DFT results

We ran r²SCAN on trigonal Fe1 O9 Ru1 Sr3 Zr1 (P3m1, no. 156) (remark: doubtful) and found that its magnetic moment per atom is 0.27 μB per atom.